| Compound | System | Theory | Remark | Result |
|---|---|---|---|---|
| gaseous SiCl2 | - | PBE0-D3(BJ) | - | Si-Cl bond length (central atom to ligand) 2.078 Å; intrinsic atomic orbital charge on the central Si 0.58 e; net Bader charge on the Si center 1.50 e |
| Ru self-diffusion along the coincidence interface of Ru(0001) with Ti(0001) | matched at 16:13 surface cells, rotated by 13.9°, Ti strained by 2.2% and 2.2% | RPBE | the same calculation in r2SCAN missed its lab check; an idealized interface; metastable, as the host can rebuild around the defect | activation energy for Ru vacancy migration along [2-1-10] 1.23 eV; activation energy for Ru vacancy migration along [01-10] 1.23 eV; Em of the Ru self-interstitial along [2-1-10] 0.61 eV; Em of the Ru self-interstitial along [01-10] 0.61 eV |
| Ru(0001) (clean surface) | surface Ru atom (bonded to 9 Ru, and to F of the adsorbate; level with the adsorbate-free surface's top heavy atom) beside intact adsorbed CH3F, coverage 0.99 per nm² | r²SCAN on r²SCAN+rVV10 geometries | - | Q_Bader of Ru (ground state) 0.08 e; Q_Bader of Ru (final state, incl. core-hole charge) -0.20 e |
| one N atom replacing one O atom in amorphous Ga-Zn oxide (Ga:Zn atomic ratio 1:1) | at an O site originally bonded to Ga at 1.84 Å, Ga at 1.86 Å, Zn at 1.94 Å, Fermi level at the conduction band minimum, against ½N2 and ½O2 | DD-PBE0 | a learned potential made the glass; not checked against measurements, and a related check on crystals missed; a single hole may be bound too weakly; one site in one model | E_f (q = 0) 4.54 eV |